Computed values

CaBe2Ge2-type GdIr2Si2 by DFT-r2SCAN → R at λ = 450 nm 44 %, R at λ = 550 nm 45 %, R at λ = 633 nm 53 %, R at λ = 650 nm 54 %
Ti3Ni2Pd2As4 [Pm] by DFT-r2SCAN → Fermi-level density of states 0.19 per eV per atom
AlTe [C2/m] by r2SCAN+rVV10 → mdh* 0.63 m₀, effective density of states at the valence band edge at 300 K 1.3e+19 per cm³, splitting of the top two valence bands 1.15 eV
RbPb2CeBr8 [P2/m] by r2SCAN+U → energy above the hull (EAH) 50 meV atom⁻¹, crystal density 4.51 g/cc
Mn2ZrNbO8 [Cmmm] by r2SCAN+U → imaginary part of the dielectric constant due to interband transitions at 0.5 eV 0.00, imaginary part of the dielectric constant due to interband transitions at 0.75 eV 0.00, imaginary part of the dielectric constant due to interband transitions at 1 eV 0.07, imaginary part of the dielectric constant due to interband transitions at 1.25 eV 0.12, imaginary part of the dielectric constant due to interband transitions at 1.5 eV 0.07, imaginary part of the dielectric constant due to interband transitions at 2 eV 0.61
C4H12BN [P-1] by r2SCAN+rVV10 → absolute value of the nuclear quadrupole coupling constant of nitrogen 1.98 MHz, max. NQR freq. (N) 1.74 MHz
TiCuAg [P4/nmm] by DFT-r2SCAN → formation energy from the elements 0.0 eV atom⁻¹
Sc5Sn2Bi2 [Cmce] by DFT-r2SCAN → mean Bader basin volume V_Bader of Sc 13.2 Å³, mean Bader basin volume V_Bader of Sn 36.0 Å³, mean Bader basin volume V_Bader of Bi 42.4 Å³